PBEsol predicts that Hg substituting for Sc (site 2 of 4) in Sr3Sc4O9 [R3] (1 in 8) has a substitution energy E_sub of 9.35 eV.
PBEsol predicts that the Ba₂CaFeO₆(110) surface [No. 225] (film 5.8 angstroms in thickness) (remark: doubtful: the gap is so narrow that the bands may be crossed or inverted) has a computed E_gap of 0.07 eV.
rVV10 predicts that AlBiSe [No. 11] has an E_f of -0.41 eV/atom.
MACE-MPA-0 (machine-learned potential) predicts that BaSnS3 [Pnma] has an atomic volume of 25.5 Å³/atom.
PET-MAD-S 1.6 (machine-learned potential) gives the TiTe(001) surface [No. 62] (film 10.0 angstroms in thickness) a surface formation energy of 0.71 J m-2.
r²SCAN predicts that a neutral Cr vacancy in Cu2Cr3AsS8 [R-3m] (28-atom cell, from the pure elements) has a formation enthalpy of 5.05 eV.
PBEsol gives the point defect Pt_Cu (site 2 of 2) in SrCu [No. 194] (1 in every 16 substituted) (remark: doubtful) a substitution energy E_sub of -1.49 eV.
r²SCAN gives the point defect Ag_Zn in orthorhombic ZnSiN₂ (1 in every 8 substituted) a total spin moment per cell of 1 μ_B and a maximum spin magnetic moment on a single atom of 0.263 μ_B.